Calculated properties

| compound | symmetry | case | method | result |
|---|---|---|---|---|
| GaSiPS | P3m1 | at 600 K | r2SCAN+rVV10 | median v_g of heat-carrying phonons along the direction of lowest κ 1.5 km/s; median relaxation time of heat-carrying phonons along the lowest-κ direction 45 ps |
| orthorhombic Li₂ZnGeO₄ | No. 31 | for T = 600 K | DFT (r2SCAN) | median v_g of heat-carrying phonons along the direction of lowest κ 2.2 km/s; median relaxation time of heat-carrying phonons along the lowest-κ direction 12 ps |
| orthorhombic SrTb₂O₄ | No. 62 | for T = 300 K | DFT (r2SCAN) | median v_g of heat-carrying phonons along the direction of lowest κ 2.1 km/s; median relaxation time of heat-carrying phonons along the lowest-κ direction 13 ps |
| monoclinic Pa₂N₃Cl | No. 12 | for T = 600 K | r2SCAN+rVV10 | median v_g of heat-carrying phonons along the direction of lowest κ 1.4 km/s; median relaxation time of heat-carrying phonons along the lowest-κ direction 32 ps |
| orthorhombic La₂HfO₅ | No. 62 | for T = 600 K | DFT (r2SCAN) | median speed of heat-carrying phonons along the highest-κ direction 2.2 km/s; median lifetime of heat-carrying phonons along the direction of highest thermal conductivity 6.2 ps |
| tetragonal MnCr₂F₈ | No. 121 | for T = 300 K | r2SCAN+U | median v_g of heat-carrying phonons along the direction of lowest κ 1.8 km/s; median relaxation time of heat-carrying phonons along the lowest-κ direction 4.6 ps |
| tetragonal Sr₃CaMn₂O₅S₂ | No. 119 | for T = 600 K | DFT (r2SCAN) | median v_g of heat-carrying phonons along the direction of lowest κ 2.6 km/s; median relaxation time of heat-carrying phonons along the lowest-κ direction 15 ps |
| Ta2Pd3S8 | Pbam | at 300 K | DFT (r2SCAN) | median speed of heat-carrying phonons along the highest-κ direction 2.3 km/s; median lifetime of heat-carrying phonons along the direction of highest thermal conductivity 28 ps |
| rhombohedral KSbO₃ | No. 148 | for T = 600 K | DFT (r2SCAN) | median speed of heat-carrying phonons along the highest-κ direction 2.5 km/s; median lifetime of heat-carrying phonons along the direction of highest thermal conductivity 4.4 ps |
| tetragonal DyBi₂O₄I | No. 123 | for T = 600 K | DFT (r2SCAN) | median speed of heat-carrying phonons along the highest-κ direction 1.7 km/s; median lifetime of heat-carrying phonons along the direction of highest thermal conductivity 3.9 ps |
| monoclinic V₂O₅ | No. 12 | for T = 600 K | r2SCAN+rVV10 | median speed of heat-carrying phonons along the highest-κ direction 3.2 km/s; median lifetime of heat-carrying phonons along the direction of highest thermal conductivity 1.8 ps |
| CoS | C2/m | at 300 K | r2SCAN+rVV10 | median v_g of heat-carrying phonons along the direction of lowest κ 1.8 km/s; median relaxation time of heat-carrying phonons along the lowest-κ direction 31 ps |